At the DD-PBE0 on HSE06 geometries level, Zn on Si's site next to a vacancy of Si in diamond cubic Si [Fd-3m] (charge -1, spin 1/2, about Cs symmetry, nucleus: Si with 4 Si at 2.35 to 2.36 Å, 8.74 Å from the atom with the most spin, mean of 2 alike) shows a net spin within the atom's Voronoi cell of 0.019 electrons.